Relaxed structures from a DFT study of these cases:
- Ge on Ga's site with added H near the interface of Al2O3 on cation-terminated In0.5Ga0.5As(001)
- Ge on Ga's site near the interface of Al2O3 on cation-terminated In0.5Ga0.5As(001)

They can include metastable forms and reference structures, such as a clean host or a free molecule. Learned potentials proposed many of the starting structures, and made any amorphous part.

A periodic cell (Al58As48Ga27GeH3In28O98), relaxed in r2SCAN:
263
Lattice="11.849 0 0 0 11.7451 0 0.4268 0.5867 31.418" pbc="T T T"
In 6.541 5.632 0.019
In 0.479 0.114 0.06
Ga 9.11 3.137 0.099
O 7.893 10.598 0.132
Ga 2.677 3.313 0.241
In 11.445 6.609 0.273
In 6.149 0.066 0.456
Ga 2.927 9.172 0.861
Ga 8.991 9.279 0.852
As 4.401 4.745 1.516
As 7.667 1.815 1.659
As 10.275 4.714 1.662
As 7.552 7.471 1.748
As 1.699 1.67 1.827
As 1.565 7.47 1.83
As 10.568 10.782 1.885
As 4.442 10.633 2.009
In 0.07 3.222 3.121
In 5.943 3.274 3.078
Ga 9.043 0.371 3.223
Ga 3.126 6.087 3.189
Ga 8.904 6.078 3.245
In 6.021 8.967 3.286
In 0.103 9.118 3.319
Ga 3.026 0.353 3.396
As 1.712 4.639 4.633
As 7.661 10.546 4.622
As 4.482 1.804 4.719
As 10.331 1.843 4.715
As 7.542 4.633 4.695
As 4.356 7.596 4.733
As 10.318 7.575 4.677
As 1.707 10.551 4.795
In 6.061 0.25 6.128
In 0.118 6.128 6.117
Ga 8.981 9.081 6.13
In 11.91 0.314 6.166
Ga 3.06 3.223 6.159
Ga 8.943 3.232 6.185
In 5.997 6.14 6.173
Ga 3.049 9.083 6.23
As 7.609 1.734 7.645
As 1.692 1.761 7.629
As 4.402 4.679 7.646
As 10.346 4.689 7.617
As 1.67 7.602 7.646
As 7.603 7.638 7.613
As 10.328 10.549 7.616
As 4.449 10.56 7.632
Ga 3.067 0.284 9.073
Ga 8.979 0.266 9.095
In 6.014 3.217 9.107
In 11.926 3.211 9.108
Ga 3.042 6.141 9.099
Ga 8.989 6.174 9.06
In 6.008 9.078 9.121
In 11.914 9.083 9.099
As 7.621 4.73 10.538
As 1.691 10.558 10.525
As 10.337 1.722 10.574
As 4.411 1.75 10.564
As 1.662 4.709 10.568
As 4.417 7.575 10.576
As 10.341 7.592 10.579
As 7.62 10.54 10.576
In 6.013 0.268 12.021
In 11.959 0.258 12.045
Ga 3.031 3.236 11.998
Ga 8.981 3.262 11.993
Ga 3.01 9.049 11.972
Ga 8.923 9.009 12.03
In 11.933 6.145 12.098
In 6.046 6.157 12.085
As 7.548 1.871 13.449
As 10.375 10.409 13.449
As 4.394 10.491 13.387
As 1.65 1.836 13.478
As 4.417 4.66 13.49
As 10.351 4.651 13.562
As 7.622 7.606 13.609
As 1.666 7.654 13.554
H 10.408 1.549 13.655
Ge 9.414 0.678 14.534
Ga 3.074 0.3 14.725
Ga 3.079 6.154 14.932
In 6.053 9.243 14.979
In 5.923 3.208 15.066
In 11.957 3.258 15.13
Ga 9.016 6.088 15.067
In 11.811 8.954 15.119
As 1.612 10.712 16.187
As 7.603 10.938 16.215
As 4.474 1.453 16.348
As 4.519 7.61 16.372
As 7.635 4.56 16.534
As 1.804 4.75 16.498
As 10.41 1.64 16.583
As 10.347 7.447 16.718
Ga 2.907 9.078 17.41
Ga 8.732 9.2 17.463
Ga 3.08 2.928 17.628
In 6.417 6.477 17.795
In 0.495 0.452 18.049
Ga 8.837 2.854 18.031
O 1.534 8.023 18.146
In 6.127 0.34 18.248
In 0.497 6.208 18.306
O 7.383 8.203 18.364
O 1.631 2.138 18.583
O 7.85 1.52 18.94
O 4.356 3.346 18.936
H 9.651 3.728 19.023
O 2.81 10.056 19.085
O 8.749 10.198 19.128
O 3.393 6.037 19.505
O 4.375 0.708 19.588
Al 1.367 8.997 19.589
O 5.731 10.234 19.683
O 0.747 4.64 19.761
Al 4.603 4.853 19.78
O 6.094 5.848 19.787
Al 7.238 9.307 19.757
O 11.515 9.353 19.825
O 11.683 11.778 19.964
Al 1.173 2.972 20.07
Al 10.206 10.662 20.126
Al 4.06 10.802 20.141
O 11.825 6.98 20.469
Al 4.411 2.254 20.562
Al 8.036 1.489 20.754
O 11.49 2.518 20.819
O 6.302 2.22 20.911
O 2.298 8.335 20.942
Al 3.13 6.827 20.992
O 9.603 0.508 21.119
O 2.628 2.941 21.079
Al 0.492 5.529 21.247
O 7.234 8.216 21.19
Al 11.033 8.358 21.332
O 4.782 4.042 21.368
Al 6.231 6.726 21.358
O 9.62 9.559 21.412
O 8.595 3.112 21.506
Al 11.451 0.863 21.64
O 3.221 10.631 21.797
Al 10.324 3.301 21.943
Al 6.737 3.704 21.915
O 7.372 11.937 21.923
O 2.158 5.673 21.988
O 4.584 6.941 21.983
O 4.332 1.213 22.166
O 10.992 4.923 22.231
O 1.28 0.935 22.386
Al 3.105 4.087 22.427
O 6.958 5.452 22.36
O 9.93 7.405 22.467
Al 8.527 8.566 22.493
O 0.37 9.066 22.515
Al 2.189 9.259 22.466
Al 6.012 1.104 22.608
Al 9.007 11.504 22.808
Al 2.905 12.118 22.814
O 10.891 11.454 23.036
O 11.041 2.325 23.246
O 6.545 2.711 23.367
Al 10.309 6.041 23.488
O 1.639 3.754 23.602
O 2.912 8.106 23.63
O 4.192 4.755 23.694
O 8.58 9.975 23.67
Al 1.076 2.068 23.792
Al 3.841 6.565 23.799
O 7.637 7.698 23.829
Al 11.836 10.232 23.816
O 8.861 1.178 23.952
Al 7.297 6.001 24.048
O 1.821 10.337 24.068
O 8.979 5.186 24.238
O 6.193 0.469 24.376
O 2.829 1.291 24.357
O 11.786 6.367 24.437
Al 7.355 1.785 24.606
Al 1.216 5.113 24.724
O 5.318 6.816 24.726
Al 10.342 1.679 24.896
Al 8.204 8.945 25.095
Al 2.431 8.984 25.095
O 12.122 1.454 25.233
Al 5.07 4.642 25.238
O 2.663 5.946 25.249
O 11.049 9.556 25.234
O 6.829 4.789 25.25
O 6.382 9.547 25.39
O 9.502 7.567 25.553
Al 8.565 4.144 25.708
Al 11.432 7.772 25.704
O 10.265 3.359 25.779
Al 6.104 11.227 25.85
Al 3.723 1.458 25.882
Al 5.425 8.161 25.89
O 4.659 3.02 25.964
O 7.856 2.524 26.074
O 1.274 8.315 26.213
O 3.757 8.756 26.215
O 9.777 0.498 26.271
O 1.065 4.304 26.305
O 4.598 11.798 26.541
O 8.617 9.701 26.694
Al 10.312 10.506 26.696
Al 0.768 1.047 26.84
O 4.563 5.356 26.9
Al 2.65 5.105 27.017
O 2.423 1.488 27.123
Al 11.448 3.665 27.087
Al 9.404 6.65 27.055
O 11.168 6.565 27.05
O 6.597 7.472 27.08
O 12.124 11.173 27.061
O 6.973 12.05 27.203
O 8.752 5.039 27.256
Al 8.486 1.274 27.366
Al 2.627 8.094 27.596
Al 4.887 3.659 27.735
O 11.577 2.068 27.869
O 1.946 6.45 27.982
Al 7.651 8.836 28.032
Al 5.625 6.329 28.125
O 3.133 3.808 28.207
O 10.842 9.45 28.21
Al 12.135 6.204 28.449
O 4.19 7.556 28.408
O 6.074 9.709 28.439
Al 5.439 12.098 28.354
O 4.942 2.087 28.469
O 8.833 2.661 28.54
O 6.296 4.61 28.474
O 8.885 7.461 28.466
Al 12.233 10.413 28.619
Al 8.041 4.215 28.721
O 11.774 4.493 28.685
O 1.981 9.521 28.689
Al 3.108 1.951 28.757
O 9.257 12.044 28.817
O 3.734 11.898 29.147
Al 10.576 1.413 29.225
Al 5.213 8.562 29.431
Al 10.01 8.473 29.46
O 8.453 9.498 29.521
O 6.208 7.112 29.744
O 11.454 7.182 29.679
O 11.769 11.771 29.718
Al 3.043 10.47 29.764
Al 8.095 11.157 29.789
O 6.539 12.023 29.832
O 1.744 2.131 29.916
Al 0.658 3.535 30.019
O 8.345 4.749 30.435
O 10.911 2.676 30.57
O 4.197 9.377 30.587
H 4.147 3.255 30.691
O 1.506 4.652 31.067
O 10.473 8.812 31.181
O 2.153 10.777 31.248

A periodic cell (Al58As48Ga27GeH3In28O98), relaxed in r2SCAN:
263
Lattice="11.849 0 0 0 11.7451 0 0.4268 0.5867 31.418" pbc="T T T"
In 6.54 5.634 0.021
In 0.477 0.111 0.066
Ga 9.109 3.136 0.1
O 7.896 10.599 0.133
Ga 2.68 3.315 0.243
In 11.441 6.611 0.276
In 6.15 0.067 0.458
Ga 2.927 9.171 0.861
Ga 8.992 9.28 0.857
As 4.4 4.748 1.515
As 7.667 1.817 1.658
As 10.274 4.713 1.659
As 7.549 7.472 1.746
As 1.698 1.672 1.824
As 1.564 7.47 1.829
As 10.568 10.784 1.887
As 4.441 10.634 2.004
In 0.073 3.228 3.123
In 5.948 3.28 3.078
Ga 9.042 0.373 3.227
Ga 3.123 6.087 3.192
Ga 8.899 6.075 3.241
In 6.019 8.97 3.285
In 0.105 9.121 3.318
Ga 3.026 0.355 3.392
As 1.712 4.642 4.639
As 7.656 10.549 4.622
As 4.484 1.806 4.707
As 10.333 1.85 4.712
As 7.542 4.636 4.698
As 4.353 7.6 4.73
As 10.317 7.572 4.662
As 1.709 10.555 4.792
In 6.056 0.259 6.128
In 0.109 6.133 6.117
Ga 8.977 9.068 6.116
In 11.915 0.324 6.16
Ga 3.074 3.224 6.157
Ga 8.95 3.233 6.189
In 5.992 6.146 6.174
Ga 3.047 9.087 6.231
As 1.704 1.766 7.624
As 7.591 1.75 7.636
As 4.411 4.675 7.648
As 10.324 4.721 7.62
As 1.666 7.606 7.643
As 7.604 7.637 7.611
As 10.33 10.538 7.583
As 4.44 10.57 7.635
Ga 8.964 0.25 9.034
Ga 3.068 0.292 9.091
In 11.937 3.247 9.064
In 6.092 3.314 9.145
Ga 3.048 6.143 9.086
Ga 8.899 6.128 9.113
In 6.003 9.076 9.104
In 11.913 9.097 9.09
As 10.401 1.655 10.453
As 4.445 1.787 10.534
As 1.693 10.545 10.547
As 1.675 4.707 10.567
As 4.438 7.558 10.57
As 10.328 7.611 10.558
As 7.628 10.54 10.555
As 7.792 4.582 10.658
Ga 3.027 9.03 11.95
In 6.029 0.287 11.976
In 11.962 0.291 12.046
Ga 3.068 3.239 11.993
In 6.129 6.081 11.962
Ga 8.944 9.037 12.026
In 11.948 6.186 12.05
Ga 9.542 2.741 12.486
As 4.4 10.508 13.346
H 10.528 1.812 13.416
As 1.701 1.832 13.476
As 7.572 1.763 13.546
As 4.452 4.69 13.462
As 1.676 7.663 13.548
As 10.325 10.496 13.494
As 10.402 4.764 13.606
As 7.635 7.579 13.557
Ga 3.099 0.283 14.729
Ga 3.074 6.132 14.916
In 5.991 9.131 14.854
Ge 8.975 12.02 14.91
In 5.941 3.234 15.046
In 11.948 3.241 15.064
Ga 9.008 6.127 15.081
In 11.813 8.988 15.084
As 1.622 10.717 16.191
As 4.504 1.466 16.346
As 7.474 10.732 16.323
As 4.506 7.589 16.379
As 10.37 1.582 16.49
As 7.651 4.564 16.539
As 1.809 4.704 16.483
As 10.4 7.44 16.713
Ga 2.908 9.079 17.408
Ga 8.799 9.106 17.529
Ga 3.082 2.917 17.635
In 6.414 6.466 17.799
In 0.466 0.46 18.034
Ga 8.861 2.822 17.993
O 1.539 8.02 18.147
In 6.076 0.429 18.3
In 0.563 6.179 18.302
O 7.385 8.186 18.394
O 1.618 2.135 18.58
O 7.853 1.503 18.928
O 4.353 3.341 18.946
H 9.707 3.663 18.986
O 2.814 10.046 19.088
O 8.762 10.188 19.128
O 3.374 6.031 19.513
O 4.328 0.721 19.608
Al 1.365 8.989 19.592
O 5.74 10.281 19.659
O 0.747 4.634 19.773
Al 4.592 4.852 19.787
O 6.079 5.851 19.792
Al 7.233 9.323 19.762
O 11.516 9.355 19.83
O 11.68 11.783 19.96
Al 1.169 2.964 20.074
Al 10.212 10.662 20.134
Al 4.047 10.805 20.146
O 11.837 6.983 20.473
Al 4.393 2.262 20.585
Al 8.037 1.487 20.752
O 11.486 2.517 20.821
O 6.297 2.215 20.898
O 2.3 8.337 20.947
Al 3.123 6.825 21.001
O 9.6 0.506 21.117
O 2.622 2.942 21.088
O 7.216 8.233 21.195
Al 0.487 5.529 21.255
Al 11.034 8.355 21.337
O 4.777 4.038 21.375
Al 6.225 6.73 21.362
O 9.619 9.557 21.414
O 8.592 3.112 21.495
Al 11.45 0.865 21.644
O 3.223 10.63 21.802
Al 10.321 3.3 21.946
Al 6.734 3.702 21.91
O 7.369 11.932 21.915
O 2.152 5.672 21.998
O 4.578 6.939 21.986
O 4.33 1.213 22.178
O 10.985 4.923 22.233
O 1.279 0.934 22.388
Al 3.095 4.089 22.439
O 6.954 5.452 22.357
O 9.924 7.403 22.464
Al 8.523 8.566 22.495
O 0.369 9.066 22.519
Al 2.187 9.259 22.471
Al 6.012 1.095 22.612
Al 9.006 11.5 22.808
Al 2.902 12.114 22.824
O 10.89 11.45 23.031
O 11.038 2.322 23.246
O 6.548 2.705 23.358
Al 10.303 6.043 23.493
O 1.632 3.754 23.607
O 2.91 8.107 23.634
O 4.188 4.754 23.699
O 8.576 9.973 23.67
Al 1.074 2.066 23.797
Al 3.834 6.564 23.81
O 7.635 7.694 23.827
Al 11.835 10.233 23.819
O 8.86 1.177 23.946
Al 7.291 5.998 24.048
O 1.821 10.341 24.068
O 8.974 5.182 24.237
O 6.196 0.464 24.374
O 2.825 1.293 24.362
O 11.782 6.368 24.437
Al 7.355 1.783 24.605
Al 1.21 5.113 24.73
O 5.317 6.817 24.726
Al 10.338 1.678 24.899
Al 8.2 8.943 25.096
Al 2.43 8.987 25.099
O 12.117 1.448 25.233
Al 5.068 4.638 25.242
O 6.825 4.785 25.247
O 11.046 9.556 25.234
O 2.658 5.947 25.251
O 6.379 9.545 25.387
O 9.5 7.563 25.551
Al 8.563 4.143 25.709
Al 11.43 7.772 25.707
O 10.265 3.359 25.778
Al 3.72 1.457 25.888
Al 5.423 8.16 25.894
Al 6.102 11.224 25.851
O 4.659 3.016 25.964
O 7.856 2.522 26.07
O 1.271 8.316 26.213
O 3.755 8.756 26.216
O 9.771 0.496 26.268
O 1.063 4.302 26.308
O 4.595 11.794 26.537
O 8.614 9.699 26.693
Al 10.308 10.505 26.699
Al 0.765 1.045 26.842
O 4.56 5.354 26.899
Al 2.647 5.103 27.022
O 2.419 1.486 27.125
Al 11.444 3.664 27.09
Al 9.402 6.649 27.056
O 11.166 6.563 27.051
O 6.597 7.468 27.077
O 12.121 11.171 27.061
O 6.97 12.05 27.201
O 8.75 5.038 27.255
Al 8.484 1.273 27.368
Al 2.624 8.093 27.599
Al 4.886 3.656 27.738
O 11.57 2.065 27.866
O 1.942 6.45 27.982
Al 7.648 8.835 28.033
Al 5.625 6.328 28.125
O 3.133 3.806 28.207
O 10.839 9.448 28.209
O 4.189 7.553 28.405
O 6.069 9.707 28.431
Al 5.439 12.093 28.357
O 4.94 2.083 28.466
O 8.825 2.66 28.537
O 6.294 4.609 28.472
Al 12.132 6.203 28.452
O 8.883 7.462 28.465
Al 12.23 10.411 28.62
Al 8.039 4.215 28.723
O 11.772 4.491 28.687
O 1.979 9.52 28.688
Al 3.106 1.948 28.761
O 9.258 12.043 28.815
O 3.733 11.895 29.145
Al 10.579 1.408 29.229
Al 5.211 8.561 29.43
Al 10.007 8.473 29.462
O 8.45 9.498 29.519
O 6.209 7.113 29.741
O 11.451 7.183 29.68
O 11.768 11.768 29.718
Al 3.041 10.469 29.765
Al 8.098 11.157 29.793
O 6.54 12.021 29.831
O 1.739 2.127 29.913
Al 0.657 3.533 30.023
O 8.345 4.749 30.433
O 10.909 2.674 30.568
O 4.195 9.375 30.584
H 4.143 3.252 30.686
O 1.509 4.652 31.064
O 10.471 8.815 31.18
O 2.15 10.775 31.247

A periodic cell (Al58As48Ga27GeH3In28O98), relaxed in r2SCAN:
263
Lattice="11.849 0 0 0 11.7451 0 0.4268 0.5867 31.418" pbc="T T T"
In 6.533 5.635 0.02
In 0.467 0.117 0.061
Ga 9.101 3.144 0.103
O 7.891 10.606 0.134
Ga 2.67 3.32 0.244
In 11.444 6.601 0.275
In 6.143 0.066 0.462
Ga 2.911 9.173 0.855
Ga 8.986 9.279 0.851
As 4.395 4.745 1.51
As 7.66 1.818 1.657
As 10.266 4.714 1.663
As 7.543 7.472 1.742
As 1.691 1.671 1.821
As 1.559 7.468 1.828
As 10.561 10.783 1.883
As 4.43 10.629 2.002
In 0.058 3.215 3.123
In 5.933 3.272 3.077
Ga 9.034 0.369 3.22
Ga 3.119 6.083 3.186
Ga 8.892 6.078 3.242
In 6.007 8.963 3.284
In 0.092 9.115 3.315
Ga 3.015 0.348 3.391
As 1.707 4.63 4.622
As 7.653 10.54 4.611
As 4.473 1.796 4.71
As 10.322 1.834 4.715
As 7.533 4.63 4.688
As 4.347 7.586 4.73
As 10.308 7.571 4.669
As 1.697 10.544 4.788
In 6.053 0.241 6.119
In 0.112 6.12 6.102
Ga 8.969 9.076 6.124
In 11.899 0.3 6.166
Ga 3.05 3.211 6.152
Ga 8.933 3.227 6.18
In 5.988 6.129 6.173
Ga 3.034 9.072 6.224
As 1.682 1.749 7.62
As 7.599 1.724 7.632
As 4.392 4.661 7.638
As 10.346 4.681 7.6
As 1.654 7.588 7.636
As 7.596 7.629 7.604
As 4.438 10.549 7.615
As 10.317 10.534 7.613
Ga 8.994 6.166 9.044
Ga 3.054 0.265 9.062
Ga 8.969 0.26 9.087
In 5.999 3.195 9.105
In 11.912 3.195 9.098
Ga 3.025 6.12 9.086
In 5.988 9.064 9.106
In 11.891 9.055 9.101
As 7.635 4.708 10.499
As 1.681 10.53 10.507
As 7.601 10.529 10.55
As 4.397 1.721 10.56
As 10.33 1.71 10.566
As 1.654 4.683 10.562
As 4.397 7.555 10.553
As 10.327 7.567 10.595
In 5.997 0.234 12.016
In 11.957 0.233 12.024
Ga 3.015 3.203 11.997
Ga 8.976 3.256 11.99
In 6.07 6.148 12.02
Ga 2.985 9.014 11.961
Ga 8.893 9.011 12.02
In 11.928 6.1 12.108
As 7.529 1.853 13.418
As 4.471 4.633 13.421
As 4.376 10.444 13.375
As 10.339 10.425 13.423
As 1.632 1.801 13.486
H 10.39 1.56 13.628
As 10.323 4.641 13.583
As 1.632 7.644 13.563
As 7.575 7.605 13.582
Ge 9.394 0.693 14.527
Ga 3.046 11.977 14.718
Ga 3.158 6.153 14.831
In 6.008 9.206 15.004
In 11.762 3.05 15.148
In 5.931 3.187 15.059
Ga 9.013 6.155 15.063
In 11.661 8.884 15.111
As 1.544 10.616 16.138
As 1.991 4.419 16.187
As 7.586 10.879 16.217
As 4.553 1.316 16.303
As 4.465 7.577 16.434
As 7.671 4.522 16.501
As 10.419 1.34 16.647
As 10.337 7.384 16.773
Ga 8.742 9.152 17.441
Ga 2.838 9.092 17.489
Ga 3.186 2.729 17.609
In 6.469 6.443 17.744
Ga 8.901 2.741 17.949
In 1.628 5.805 18.21
O 1.534 7.879 18.211
In 6.184 12.019 18.238
O 7.372 8.176 18.368
In 1.127 11.762 18.431
O 1.717 2.048 18.637
O 7.841 1.496 18.941
O 4.356 3.364 18.931
H 9.674 3.629 18.964
O 2.808 10.273 18.988
O 8.713 10.184 19.147
O 3.363 6.026 19.527
O 4.42 0.741 19.6
Al 0.939 8.405 19.747
Al 7.22 9.294 19.736
O 5.711 10.211 19.691
O 0.826 4.655 19.785
Al 4.642 4.846 19.784
O 6.068 5.893 19.773
O 11.292 9.273 19.816
Al 1.209 2.945 20.079
Al 10.154 10.701 20.124
Al 4.072 10.832 20.13
O 11.752 11.687 20.084
Al 4.446 2.269 20.581
Al 8.049 1.508 20.739
O 11.939 7.118 20.695
O 11.521 2.527 20.816
O 6.323 2.259 20.924
O 2.346 8.391 20.862
Al 3.163 6.877 21.045
O 9.63 0.556 21.098
O 2.654 2.945 21.099
O 7.235 8.239 21.201
Al 0.516 5.55 21.264
Al 6.257 6.737 21.349
O 4.787 4.073 21.372
O 8.612 3.139 21.502
Al 10.917 8.46 21.466
O 9.557 9.712 21.535
Al 11.467 0.872 21.667
O 3.24 10.671 21.789
Al 10.341 3.316 21.924
Al 6.797 3.716 21.932
O 7.389 11.953 21.909
O 2.194 5.695 21.99
O 4.618 6.961 21.981
O 4.357 1.24 22.184
O 10.973 4.966 22.189
O 1.296 0.958 22.405
Al 3.125 4.098 22.437
O 6.979 5.472 22.36
Al 2.19 9.315 22.412
O 9.854 7.459 22.497
Al 8.442 8.632 22.548
O 0.366 9.167 22.497
Al 6.038 1.12 22.613
Al 9.019 11.485 22.793
Al 2.926 12.148 22.827
O 10.892 11.51 23.087
O 11.057 2.364 23.242
O 6.569 2.73 23.379
Al 10.291 6.066 23.475
O 1.634 3.791 23.593
O 2.891 8.119 23.575
O 4.196 4.77 23.708
O 8.529 10.015 23.738
Al 1.088 2.099 23.801
Al 3.823 6.576 23.828
Al 11.866 10.302 23.848
O 8.869 1.193 23.931
O 7.597 7.725 23.866
Al 7.288 6.021 24.059
O 1.849 10.372 24.062
O 8.975 5.21 24.237
O 6.204 0.481 24.376
O 2.839 1.333 24.363
O 11.772 6.394 24.412
Al 7.374 1.789 24.61
Al 1.203 5.14 24.724
O 5.304 6.833 24.737
Al 10.347 1.683 24.877
Al 2.43 8.99 25.061
Al 8.181 8.964 25.14
O 12.128 1.467 25.23
Al 5.079 4.646 25.246
O 2.648 5.981 25.24
O 11.049 9.581 25.229
O 6.833 4.807 25.257
O 6.368 9.565 25.421
O 9.493 7.59 25.563
Al 8.572 4.156 25.706
Al 11.422 7.798 25.7
O 10.27 3.373 25.766
Al 3.723 1.477 25.894
Al 5.419 8.173 25.907
Al 6.1 11.248 25.855
O 4.666 3.031 25.972
O 7.862 2.538 26.075
O 1.27 8.332 26.185
O 3.746 8.768 26.189
O 9.773 0.511 26.261
O 1.065 4.323 26.298
O 4.594 11.815 26.544
O 8.615 9.717 26.724
Al 10.306 10.524 26.704
Al 0.764 1.063 26.843
O 4.556 5.368 26.896
Al 2.648 5.121 27.02
O 11.17 6.58 27.04
O 2.419 1.504 27.128
Al 11.445 3.679 27.081
Al 9.404 6.663 27.06
O 6.608 7.478 27.078
O 12.117 11.188 27.058
O 6.968 12.07 27.205
O 8.761 5.048 27.255
Al 8.487 1.284 27.364
Al 2.621 8.116 27.576
Al 4.884 3.672 27.741
O 11.569 2.083 27.862
O 1.943 6.473 27.97
Al 5.629 6.338 28.12
Al 7.653 8.841 28.055
O 3.13 3.825 28.206
O 10.846 9.456 28.209
Al 12.135 6.219 28.443
O 4.194 7.577 28.376
Al 5.439 12.116 28.362
O 4.936 2.102 28.475
O 8.84 2.668 28.54
O 6.299 4.619 28.462
O 8.888 7.467 28.476
O 6.08 9.712 28.452
Al 12.23 10.429 28.618
Al 8.045 4.222 28.72
O 11.776 4.507 28.677
O 1.981 9.538 28.671
Al 3.103 1.965 28.767
O 9.256 12.049 28.81
Al 10.566 1.431 29.222
O 3.734 11.91 29.151
Al 5.205 8.567 29.43
Al 10.017 8.481 29.467
O 8.461 9.506 29.535
O 6.193 7.112 29.741
O 11.457 7.192 29.677
O 11.762 11.787 29.712
Al 3.039 10.48 29.759
Al 8.096 11.166 29.793
O 6.541 12.036 29.832
O 1.732 2.142 29.912
Al 0.65 3.547 30.02
O 8.339 4.754 30.432
O 10.904 2.691 30.565
O 4.182 9.376 30.58
H 4.128 3.256 30.683
O 1.501 4.666 31.063
O 10.476 8.813 31.187
O 2.138 10.778 31.237
